DFT results

ωB97M-V/SMD//B3LYP-D4 run on transition state in the aqueous oxidation of the Ge-Ge bond of GeH2(GeH3)-GeH3 (a cluster model of germanium) by H2O2 with F⁻, 3 further explicit waters, etchant at 1 mol/L, its parts already together, one-step oxidation; at this point: 2 Ge-O bonds form, Ge-Ge breaks, O-O breaks and H transfer finished: Wiberg bond order (WBO) of the germanium–germanium bond to the leaving group = 0.77, intrinsic atomic orbital (IAO) charge on the Ge center = 0.16 e, q_IAO(leaving Ge) = 0.42 e, WBI of the forming Ge–O bond = 0.19